{"formula": "a-Al₂O₃/a-SiO₂ interface with a nearby oxygen vacancy", "case": "2.1 Å deep in a-Al₂O₃, measured from interface 1", "xc": "TASK", "remark": "one site in one model; a metastable level in HSE06; the same calculation in HSE06 missed its lab check", "defect level (+1/0) above E_V of a-Al₂O₃ [eV]": 2.82}